First-principles data

According to DFT-PBEsol, a Cl<sub>Se</sub> center in a sheet of GaSe (1 in every 18 substituted) (remark: doubtful) has a work function φ of 3.78 eV.
At the HISS level, Ba<sub>4</sub>Au<sub>3</sub> (P-1) shows an electronic density of states near the Fermi level (within about 0.2 eV) of 0.589 states/eV per atom.
According to PET-MAD-S 1.6 (machine-learned potential), Sb substituting for Te (site 1 of 2) in SrSn2Te3 (C2/m) (1 in 15) has a substitutional energy of 1.14 eV.
According to DFT-PBEsol, a Ca<sub>Nb</sub> center in ferroelectric LiNbO<sub>3</sub> (R3c) (1 in every 8 substituted) has a substitutional energy of 7.87 eV.
At the r2SCAN+SOC level, a Ge<sub>Sn</sub> center (site 2 of 3) in Ca<sub>2</sub>AgZn<sub>3</sub>Sn<sub>4</sub> (C222) (1 in every 12 substituted) (remark: doubtful: it includes the strain energy of another functional's geometry) shows a substitutional energy of 0.05 eV.
At the GAM level, Zn substituting for Au (site 1 of 3) in Ca3Au4 (R-3) (1 in 16) shows an electronic density of states near the Fermi level (within about 0.4 eV) of 0.442 states/eV per atom.
At the hybrid DFT (HSE06) level, the (110) facet of Heusler Zr<sub>2</sub>TiAl (7.2-Å-thick slab) shows an electronic density of states near the Fermi level (within about 0.2 eV) of 0.478 states/eV per atom, a spin polarization ratio near the Fermi energy of -16.19 % and a largest atomic spin magnetic moment of 1.803 Bohr magnetons.
According to HISS, the (110) facet of Cd<sub>2</sub>ZnSSe<sub>2</sub> (Cmc2<sub>1</sub>) (6.2-Å-thick slab) has an electron affinity χ of 3.43 eV.